DFT results

[TASK] interstitial In near the interface of amorphous Al2O3 on amorphous InGaZn4O7, 4.5 Å into the amorphous Al2O3 from interface 2, bonded to 6 O at charge +3, bonded to 1 Al + 1 O at charge +1 (remark: one site in one model; one charge is only metastable; the same calculation in HSE06 missed its lab check): (+3/+2) charge transition level above the VBM of amorphous InGaZn₄O₇ = 2.90 eV, (+3/+1) charge transition level above the VBM of amorphous InGaZn₄O₇ = 2.53 eV
[HISS] interstitial O atom in the vicinity of the a-HfO₂/a-InGaZn₄O₇ interface, 1.0 Å inside a-InGaZn₄O₇ from interface 2, coordinated by 2 O (q = +2) or by 2 Hf and 1 Zn (q = -2) (remark: one site in one model; the defect moves or rebonds away from this site; the same calculation in HSE06 missed its lab check): (+2/0) charge transition level above the VBM of amorphous InGaZn₄O₇ = 1.42 eV